Crystal & Space group & Case & measured & Theory & Remark & Result \\
\hline
TiW & P4/mmm, #123 & - & - & PBEsol & - & near-Fermi-level density of states (DOS, window half-width ≈ 0.2 eV) 1.249 states/eV per atom; Fermi-surface average of v_F 3.760 10⁵ m/s; spin polarisation of the electronic states near the Fermi level -1.60 %; maximum atom-resolved spin moment 0.098 μB \\
PtPdSi2 & Pmn21 & +2.4% biaxial strain in the (100) plane, other dimensions held & - & PBE & - & near-Fermi-level density of states (DOS, window half-width ≈ 0.2 eV) 0.271 states/eV per atom; strain-induced change in total energy 19.07 meV atom⁻¹; mean in-plane normal stress in the tension-positive convention 7.510 GPa \\
B2Ga2PSb3 & R3m, #160 & - & - & PBEsol & - & near-Fermi-level density of states (DOS, window half-width ≈ 0.2 eV) 0.103 states/eV per atom \\
NiS2Se2Ti2 & Cm, #8 & -3% uniaxial strain along [100], other dimensions held & - & GFN1-xTB (tight binding) & doubtful: it relaxed to a cell whose proportions differ from the given one's by over 8% & near-Fermi-level density of states (DOS, window half-width ≈ 0.2 eV) 1.690 states/eV per atom; strain-induced change in total energy 3.982 meV atom⁻¹; applied uniaxial stress (σ > 0 for tension) -3.229 GPa \\
AuIn2 & Fm-3m & -0.5% biaxial strain in the (001) plane & - & PBEsol & - & near-Fermi-level density of states (DOS, window half-width ≈ 0.2 eV) 0.344 states/eV per atom; Fermi-surface average of v_F 11.43 10⁵ m/s; strain-induced change in total energy 0.522 meV atom⁻¹; mean in-plane normal stress in the tension-positive convention -0.542 GPa \\
Ni5CuSb2 & Amm2 & - & - & revPBE & - & near-Fermi-level density of states (DOS, window half-width ≈ 0.2 eV) 0.913 states/eV per atom \\
Br2Cr2ISb & Pmm2, #25 & - & - & LDA & - & near-Fermi-level density of states (DOS, window half-width ≈ 0.2 eV) 0.512 states/eV per atom; spin polarisation of the electronic states near the Fermi level 83.24 %; maximum atom-resolved spin moment 3.722 μB \\
Mo2Al & I4/mmm & - & - & rVV10 & - & near-Fermi-level density of states (DOS, window half-width ≈ 0.2 eV) 0.821 states/eV per atom; Fermi-surface average of v_F 3.320 10⁵ m/s \\
HfZr3CN3 & Amm2 & - & - & PBEsol & - & near-Fermi-level density of states (DOS, window half-width ≈ 0.2 eV) 0.264 states/eV per atom \\
FeLiO4Pd2 & C2/m, #12 & +3% biaxial strain in the (010) plane & - & PBE & - & near-Fermi-level density of states (DOS, window half-width ≈ 0.2 eV) 0.466 states/eV per atom; spin polarisation of the electronic states near the Fermi level -20.98 %; maximum atom-resolved spin moment 1.942 μB; strain-induced change in total energy 18.81 meV atom⁻¹; mean in-plane normal stress in the tension-positive convention 9.289 GPa \\
CGePbSi & Pm, #6 & +1.5% biaxial strain in the (001) plane & - & WC & doubtful & near-Fermi-level density of states (DOS, window half-width ≈ 0.2 eV) 0.226 states/eV per atom \\
C3GeTa4 & P-43m, #215 & +1.5% uniaxial strain along [001], other dimensions held & - & PBE+SOC & - & near-Fermi-level density of states (DOS, window half-width ≈ 0.2 eV) 0.382 states/eV per atom \\
SnTe4Zr & P-3m1, #164 & - & - & LDA & - & near-Fermi-level density of states (DOS, window half-width ≈ 0.2 eV) 0.361 states/eV per atom \\
GeSi & P63/mmc, #194 & - & - & LDA & - & near-Fermi-level density of states (DOS, window half-width ≈ 0.2 eV) 0.364 states/eV per atom; Hill shear modulus 30.48 GPa; Hill-averaged Young's modulus 81.74 GPa; total-energy difference E − E_R-3m 274.6 meV atom⁻¹ \\
Au4Zn & R-3m, #166 & -2.4% biaxial strain in the (0001) plane & - & PBE & doubtful & near-Fermi-level density of states (DOS, window half-width ≈ 0.2 eV) 0.279 states/eV per atom; strain-induced change in total energy 12.83 meV atom⁻¹ \\
NNb2Si & P4/mmm, #123 & +0.75% shear strain between [110] and [001] & - & r2SCAN & - & near-Fermi-level density of states (DOS, window half-width ≈ 0.2 eV) 0.576 states/eV per atom; Fermi-surface average of v_F 5.831 10⁵ m/s; strain-induced change in total energy 0.190 meV atom⁻¹; shear stress 0.573 GPa \\
CrN5Ti4 & Immm, #71 & - & - & PBEsol & - & near-Fermi-level density of states (DOS, window half-width ≈ 0.2 eV) 0.420 states/eV per atom; spin polarisation of the electronic states near the Fermi level -2.11 %; maximum atom-resolved spin moment 2.066 μB \\
CFeO3 & R-3c, #167 & on the lattice of CoCO3 & unstrained CFeO3 (calcite type, R-3c): ordered moment 5 μB (for Fe, neutron diffraction) & PBE & - & near-Fermi-level density of states (DOS, window half-width ≈ 0.2 eV) 0.814 states/eV per atom; spin polarisation of the electronic states near the Fermi level -100 %; maximum atom-resolved spin moment 3.576 μB \\
GeIrPtSi & Pm, #6 & - & - & BLYP & - & near-Fermi-level density of states (DOS, window half-width ≈ 0.2 eV) 0.166 states/eV per atom \\
Ge2TiV & Cmmm, #65 & on the lattice of HfTiGe2 & - & PBEsol & - & near-Fermi-level density of states (DOS, window half-width ≈ 0.2 eV) 0.917 states/eV per atom; Fermi-surface average of v_F 2.539 10⁵ m/s \\
Cu6MgZn & P4/mmm, #123 & +1.6% biaxial strain in the (110) plane, other dimensions held & - & PBEsol & - & near-Fermi-level density of states (DOS, window half-width ≈ 0.2 eV) 0.299 states/eV per atom; strain-induced change in total energy 5.173 meV atom⁻¹; mean in-plane normal stress in the tension-positive convention 4.438 GPa \\
WNi & R-3m & - & - & LAK & - & near-Fermi-level density of states (DOS, window half-width ≈ 0.2 eV) 1.004 states/eV per atom; Fermi-surface average of v_F 4.507 10⁵ m/s \\
famatinite (Cu3S4Sb) & - & -1% biaxial strain in the (001) plane & - & PBEsol & - & near-Fermi-level density of states (DOS, window half-width ≈ 0.2 eV) 0.242 states/eV per atom; strain-induced change in total energy 1.014 meV atom⁻¹; mean in-plane normal stress in the tension-positive convention -0.818 GPa \\
Co2Mn3Ni & P4/mmm, #123 & +0.8% biaxial strain in the (001) plane & - & PBE & - & near-Fermi-level density of states (DOS, window half-width ≈ 0.2 eV) 0.786 states/eV per atom; spin polarisation of the electronic states near the Fermi level 60.99 %; maximum atom-resolved spin moment 3.283 μB; strain-induced change in total energy 1.235 meV atom⁻¹; mean in-plane normal stress in the tension-positive convention 2.174 GPa \\
GeHf2Si & Pmma, #51 & - & - & PBEsol & - & near-Fermi-level density of states (DOS, window half-width ≈ 0.2 eV) 0.337 states/eV per atom \\
La2FeAlO6 & P4/mmm & - & - & PBE & - & near-Fermi-level density of states (DOS, window half-width ≈ 0.2 eV) 0.253 states/eV per atom; spin polarisation of the electronic states near the Fermi level -55.60 %; maximum atom-resolved spin moment 2.106 μB \\
C2NbSi & R3m, #160 & -1.5% uniaxial strain along [1-100] & - & PBEsol & - & near-Fermi-level density of states (DOS, window half-width ≈ 0.2 eV) 0.464 states/eV per atom; Fermi-surface average of v_F 3.402 10⁵ m/s; strain-induced change in total energy 2.945 meV atom⁻¹; applied uniaxial stress (σ > 0 for tension) -4.703 GPa \\
CrFeB8 & C2/m & - & - & r2SCAN & - & near-Fermi-level density of states (DOS, window half-width ≈ 0.2 eV) 0.092 states/eV per atom \\
Ga2Li2SSe3 & P3m1, #156 & - & - & LDA & - & near-Fermi-level density of states (DOS, window half-width ≈ 0.2 eV) 0.133 states/eV per atom \\
stannite CoCu2Se4Sn & - & +1.2% biaxial strain in the (110) plane & - & r2SCAN & - & near-Fermi-level density of states (DOS, window half-width ≈ 0.2 eV) 0.167 states/eV per atom; spin polarisation of the electronic states near the Fermi level -0.03 %; maximum atom-resolved spin moment 2.220 μB \\
ClNi3PY2 & R3m, #160 & - & - & LDA & - & near-Fermi-level density of states (DOS, window half-width ≈ 0.2 eV) 0.513 states/eV per atom \\
AlTh2 & I4/mcm, #140 & - & - & rev-vdW-DF2 & - & near-Fermi-level density of states (DOS, window half-width ≈ 0.2 eV) 1.022 states/eV per atom \\